According to r2SCAN, Na3B5O9·H2O (Pca21) has an n-type DOS effective mass of 0.59 m0, a 300 K effective density of conduction-band states NC of 1.1e+19 per cm³, a gap to the next-higher conduction band of 0.93 eV, a valence-band hole effective mass of 3.1 m0, a hole density-of-states effective mass of 4.5 m0 and an effective DOS Nv (T = 300 K) of 2.4e+20 per cm³. At the r2SCAN+U level, ordered Na1.5Li0.5MnO3 (No. 12) shows a bulk modulus B0 of 121 GPa.